Calculated properties

TaV2Fe3 in P4/mmm, No. 123, neutral Ta monovacancy, 24-atom cell by AM05 → spin polarization P close to the Fermi level 12.71 %, total spin magnetic moment of the cell 3.864 Bohr magnetons, maximum local spin moment 0.497 Bohr magnetons
VSn2TaSe8 in P2/m, Te substituting for Se (next to 1 Sn and 2 Ta), 1 in 16 by rVV10 (remark: doubtful: the cells may differ in a second way, such as a distortion that only some of them made, so their differences needn't come from the stated change) → spin polarization P close to the Fermi level 16.82 %, total spin magnetic moment of the cell 1.034 Bohr magnetons, maximum local spin moment 0.711 Bohr magnetons
InFeF3 in Pm-3m, No. 221, substitutional Hg impurity at the In site, 1 in 8 by r²SCAN+rVV10 → spin polarization P close to the Fermi level -100 %, total spin magnetic moment of the cell 33 Bohr magnetons, maximum local spin moment 3.704 Bohr magnetons
Co3AgCu2 in P3m1, (11-20) surface, 3.8 Å film by PBEsol (remark: doubtful) → spin polarization P close to the Fermi level -60.47 %